Calculated properties

Formula & Space group & Method & DOS(E$_{F}$) [per eV per atom] \\
\hline
MgPdPt2 & P4/mmm & DFT-r2SCAN & 1.01 \\